Calculated properties

Zr4Ge2CN (P-3m1, trigonal), cell parameters taken from Zr4Sn2CN by OFR2 -> density of states within about 0.2 eV of the Fermi energy 0.396 states/eV per atom
palladium boride (Pd2B) (Pnnm, orthorhombic), +2% strain along [001], no Poisson relaxation by PBEsol -> density of states within about 0.2 eV of the Fermi energy 0.279 states/eV per atom, E_strain 3.971 meV atom⁻¹, σ (uniaxial, tension positive) 5.059 GPa
ordered Sn0.3Si0.7 (I-4m2, tetragonal), +3% [110] uniaxial strain by PBEsol (remark: doubtful: the average over energy may be far from the value at the Fermi level itself, and can even change the other way) -> density of states within about 0.2 eV of the Fermi energy 0.148 states/eV per atom
ZrPt2S2Te4 (P3m1, trigonal), under 1.5 GPa by M06-SX -> density of states within about 0.2 eV of the Fermi energy 0.159 states/eV per atom
Fe3Ni3Sb2As (P-6, hexagonal) by HSE06 (remark: not the ground state) -> density of states within about 0.2 eV of the Fermi energy 0.283 states/eV per atom, spin polarisation of the electronic states near the Fermi level 3.32 %, largest single-site spin moment (m_max) 3.183 Bohr magnetons
hafnium zirconium niobium silicide (HfZrNb2Si2) (I4mm, tetragonal) by MS0 -> density of states within about 0.2 eV of the Fermi energy 0.476 states/eV per atom
intermetallic Ti2IrAl3 (R-3m, rhombohedral) by TPSS -> density of states within about 0.2 eV of the Fermi energy 0.767 states/eV per atom
niobium tungsten titanium carbide (NbW2TiC4) (Cmm2, orthorhombic) by HSE12s+SOC -> density of states within about 0.2 eV of the Fermi energy 0.431 states/eV per atom
intermetallic TiRu2RhAl2 (Cmmm, orthorhombic) by PBEsol -> density of states within about 0.2 eV of the Fermi energy 0.415 states/eV per atom, isotropic shear modulus μ (Hill approximation) 112.7 GPa, Young's modulus (Voigt–Reuss–Hill average) 289.2 GPa, ν (Hill average) 0.283, longitudinal wave velocity of the polycrystalline aggregate 6.683 km/s, vt (polycrystal) 3.675 km/s
PdInBi (P63mc) by PBEsol -> density of states within about 0.2 eV of the Fermi energy 0.491 states/eV per atom
intermetallic Al2Pd3Zn (P4/mmm, tetragonal) by r²SCAN+SOC -> density of states within about 0.2 eV of the Fermi energy 0.318 states/eV per atom
zirconium aluminum oxide (Zr2AlO) (P63/mmc, hexagonal) by mBEEF -> density of states within about 0.2 eV of the Fermi energy 0.587 states/eV per atom
intermetallic CoGa2 (P4/mmm, tetragonal), (110) in-plane biaxial strain of -2% by r²SCAN+rVV10 -> density of states within about 0.2 eV of the Fermi energy 0.497 states/eV per atom, average electron speed at the Fermi level 5.611 10⁵ m/s, free-carrier plasma energy averaged over all directions 5.996 eV, direction-averaged resistivity scaling figure of merit (ρ0λ) 9.274 10⁻¹⁶ Ω m², E_strain 9.250 meV atom⁻¹, avg. in-plane stress (+ = tension) -5.274 GPa
B2 CoFe, (110) in-plane biaxial strain of -1.2% by HISS -> density of states within about 0.2 eV of the Fermi energy 0.114 states/eV per atom, spin polarisation of the electronic states near the Fermi level 92.62 %, largest single-site spin moment (m_max) 3.409 Bohr magnetons, E_strain 4.351 meV atom⁻¹, avg. in-plane stress (+ = tension) -5.266 GPa [measured: unstrained CoFe (Pm-3m): ordered moment = 2.9 μB (for Fe, ordered alloy, neutron diffraction and magnetometer)]
strontium molybdenum fluoride (SrMoF6) (I4/m, tetragonal), -1% [110] uniaxial strain by PBEsol -> density of states within about 0.2 eV of the Fermi energy 0.962 states/eV per atom, spin polarisation of the electronic states near the Fermi level 100 %, largest single-site spin moment (m_max) 1.231 Bohr magnetons
intermetallic CuMo5 (Cmmm, orthorhombic) by HSE06 -> density of states within about 0.2 eV of the Fermi energy 0.632 states/eV per atom
gold carbide (Au2C) (P63/mmc, hexagonal), cell parameters taken from Au2B by r2SCAN -> density of states within about 0.2 eV of the Fermi energy 0.372 states/eV per atom
H2Hg2O3 (P-3m1), on the lattice of H2Cd2O3 by r²SCAN+D3(BJ) -> density of states within about 0.2 eV of the Fermi energy 0.204 states/eV per atom
manganese aluminum (MnAl) (Pm-3m, cubic), (110) in-plane biaxial strain of -0.8% by rSCAN -> density of states within about 0.2 eV of the Fermi energy 0.461 states/eV per atom, average electron speed at the Fermi level 5.845 10⁵ m/s, spin polarisation of the electronic states near the Fermi level -48.97 %, largest single-site spin moment (m_max) 3.474 Bohr magnetons [measured: unstrained MnAl (τ, P4/mmm): ordered moment = 1.94 μB (for Mn)]
intermetallic NiPtAl2 (P4/mmm, tetragonal) by SCAN -> density of states within about 0.2 eV of the Fermi energy 0.411 states/eV per atom, average electron speed at the Fermi level 6.607 10⁵ m/s
HfPt3 (Pm-3m), on the lattice of VPt3 by r²SCAN+SOC -> density of states within about 0.2 eV of the Fermi energy 0.051 states/eV per atom
CuGe2Bi3 (Imm2, orthorhombic) by vdW-DF2 -> density of states within about 0.2 eV of the Fermi energy 0.306 states/eV per atom
PbSi3CGe3 (Amm2, orthorhombic), (010) in-plane biaxial strain of +0.75% by LDA -> density of states within about 0.2 eV of the Fermi energy 0.271 states/eV per atom, E_strain 0.497 meV atom⁻¹, avg. in-plane stress (+ = tension) 0.538 GPa
lithium strontium zinc fluoride (LiSrZnF6) (P312, trigonal) by MN15-L -> density of states within about 0.2 eV of the Fermi energy 1.009 states/eV per atom
intermetallic Pd7Ga (Fm-3m, cubic), cell parameters taken from Pd7Sn by LDA -> density of states within about 0.2 eV of the Fermi energy 1.462 states/eV per atom
silver gallium ditelluride (AgGaTe2) (R-3m, rhombohedral) by HSE06 -> density of states within about 0.2 eV of the Fermi energy 0.430 states/eV per atom, average electron speed at the Fermi level 6.309 10⁵ m/s
intermetallic PtAg2Cu4 (I4/mmm, tetragonal) by vdW-DF-cx -> density of states within about 0.2 eV of the Fermi energy 0.321 states/eV per atom
Sc6Sn2O (P-3m1) by HSE06 -> density of states within about 0.2 eV of the Fermi energy 0.800 states/eV per atom
intermetallic TiTa3 (P4/mmm, tetragonal) by PBEsol -> density of states within about 0.2 eV of the Fermi energy 1.614 states/eV per atom, average electron speed at the Fermi level 4.145 10⁵ m/s, free-carrier plasma energy averaged over all directions 7.567 eV, ab-plane unscreened plasma frequency 7.436 eV, ωp ∥ c 7.823 eV, direction-averaged resistivity scaling figure of merit (ρ0λ) 4.452 10⁻¹⁶ Ω m²
La3SeS2 (P-3m1, trigonal) by optB88-vdW -> density of states within about 0.2 eV of the Fermi energy 0.634 states/eV per atom
intermetallic MoAl (Cmcm, orthorhombic) by HSE06 -> density of states within about 0.2 eV of the Fermi energy 0.570 states/eV per atom, average electron speed at the Fermi level 4.191 10⁵ m/s
intermetallic Y2ZnAl (Imm2, orthorhombic) by WC -> density of states within about 0.2 eV of the Fermi energy 0.863 states/eV per atom, average electron speed at the Fermi level 2.762 10⁵ m/s